Relaxed structures from a DFT study of the reaction Mo(CH2CHCH2)Cp(CO)2* → MoCp(CO)2* + CH2CHCH2* on Mo(110) precovered with 11.4 O per nm²

They can include metastable forms and reference structures, such as a clean host or a free molecule. Learned potentials proposed many of the starting structures, and made any amorphous part.

A slab (Mo100O20), relaxed in rev-vdW-DF2 with the first 50 atoms held:
120
Lattice="13.6343 0 0 -4.5448 12.8545 0 0 0 25" pbc="T T F"
Mo 0 0 6
Mo 2.727 0 6
Mo 5.454 0 6
Mo 8.181 0 6
Mo 10.907 0 6
Mo -0.909 2.571 6
Mo 1.818 2.571 6
Mo 4.545 2.571 6
Mo 7.272 2.571 6
Mo 9.998 2.571 6
Mo -1.818 5.142 6
Mo 0.909 5.142 6
Mo 3.636 5.142 6
Mo 6.363 5.142 6
Mo 9.089 5.142 6
Mo -2.727 7.713 6
Mo 0 7.713 6
Mo 2.727 7.713 6
Mo 5.454 7.713 6
Mo 8.181 7.713 6
Mo -3.636 10.284 6
Mo -0.909 10.284 6
Mo 1.818 10.284 6
Mo 4.545 10.284 6
Mo 7.272 10.284 6
Mo 0.909 1.286 8.226
Mo 3.636 1.286 8.226
Mo 6.363 1.286 8.226
Mo 9.089 1.286 8.226
Mo 11.816 1.286 8.226
Mo 0 3.856 8.226
Mo 2.727 3.856 8.226
Mo 5.454 3.856 8.226
Mo 8.181 3.856 8.226
Mo 10.907 3.856 8.226
Mo -0.909 6.427 8.226
Mo 1.818 6.427 8.226
Mo 4.545 6.427 8.226
Mo 7.272 6.427 8.226
Mo 9.999 6.427 8.226
Mo -1.818 8.998 8.226
Mo 0.909 8.998 8.226
Mo 3.636 8.998 8.226
Mo 6.363 8.998 8.226
Mo 9.089 8.998 8.226
Mo -2.727 11.569 8.226
Mo 0 11.569 8.226
Mo 2.727 11.569 8.226
Mo 5.454 11.569 8.226
Mo 8.181 11.569 8.226
Mo 1.714 2.565 10.442
Mo 11.775 5.143 10.424
Mo 6.333 5.162 10.434
Mo -2.675 7.719 10.447
Mo 8.243 7.729 10.442
Mo -3.614 10.286 10.415
Mo 4.547 10.299 10.446
Mo 7.277 10.287 10.448
Mo 5.431 0.006 10.47
Mo 8.15 0.011 10.465
Mo 4.46 2.574 10.451
Mo 7.195 2.595 10.469
Mo 9.912 2.57 10.462
Mo 12.627 2.56 10.45
Mo 0.85 5.17 10.482
Mo 3.589 5.183 10.484
Mo 9.056 5.17 10.476
Mo 0.042 7.713 10.483
Mo 2.761 7.708 10.525
Mo 5.506 7.725 10.497
Mo -0.894 10.285 10.46
Mo 1.841 10.3 10.452
Mo 9.046 12.837 10.469
Mo -1.85 12.851 10.468
Mo 6.317 12.853 10.455
Mo 2.302 3.812 12.639
Mo 5.045 3.822 12.627
Mo 7.865 3.902 12.621
Mo 10.277 6.404 12.56
Mo -1.784 9.119 12.627
Mo 6.468 9.065 12.601
Mo 9.226 9.065 12.63
Mo 0.721 1.345 12.713
Mo 3.457 1.345 12.724
Mo 6.194 1.336 12.738
Mo 8.901 1.306 12.721
Mo 11.63 1.312 12.71
Mo -0.44 3.848 12.654
Mo 10.54 3.788 12.685
Mo 7.521 6.586 12.715
Mo 0.994 9.132 12.674
Mo 3.736 9.094 12.688
Mo 2.691 11.649 12.719
Mo 5.46 11.608 12.716
Mo 8.214 11.622 12.654
Mo -2.747 11.654 12.654
Mo -0.035 11.663 12.715
Mo -0.562 6.524 12.809
Mo 4.903 6.451 12.775
Mo 2.214 6.434 12.979
O 6.397 5.165 13.648
O 11.699 5.263 13.64
O 0.904 5.01 13.724
O 3.616 5.019 13.701
O 7.896 8.198 13.839
O -0.446 9.972 13.844
O -0.616 2.256 13.899
O 2.101 2.253 13.914
O 4.84 2.267 13.915
O 7.578 2.331 13.875
O 10.288 2.264 13.918
O 0.79 7.521 13.879
O 3.649 7.493 13.93
O 5.228 9.923 13.875
O 2.407 9.995 13.889
O -4.067 12.52 13.874
O -1.403 12.539 13.892
O 4.113 12.525 13.913
O 6.896 12.499 13.878
O 1.351 12.559 13.923
